{"compound": "gas-phase dissociation CaMe2 → CaMe + CH3", "method": "PBE0-D3(BJ)//ωB97X-D3(BJ)", "remark": "not checked against measurements", "D_0 [eV]": 2.00}
{"compound": "Ca + Tl system (two neutral atoms in free space)", "system": "lowest-energy electronic state found", "method": "scalar-relativistic r2SCAN", "splitting between the two lowest-energy electron configurations found (R = 2.6 Å) [eV]": 0.20, "splitting between the two lowest-energy electron configurations found (R = 2.8 Å) [eV]": 0.09}